First-principles data

compound, symmetry, system, theory, result
MgPdPt6, Fm-3m, -, r2SCAN+SOC, "near-Fermi-level density of states (DOS, window half-width ≈ 0.4 eV) 0.939 states/eV per atom"
LuScV3O8, Cm, -, DFT-PBEsol, "near-Fermi-level density of states (DOS, window half-width ≈ 0.4 eV) 0.493 states/eV per atom; near-EF spin polarization 79.36 %; largest local magnetic moment (spin contribution) 1.580 μB"
Al2Cu3Zn, Imma, "neutral aluminum on the zinc site, 24-atom supercell", SOGGA, "near-Fermi-level density of states (DOS, window half-width ≈ 0.4 eV) 0.211 states/eV per atom"
Nb5Te4, I4/m, "V substituting for Nb (7-fold site), 1 in 15", DFT (r2SCAN), "near-Fermi-level density of states (DOS, window half-width ≈ 0.4 eV) 0.599 states/eV per atom"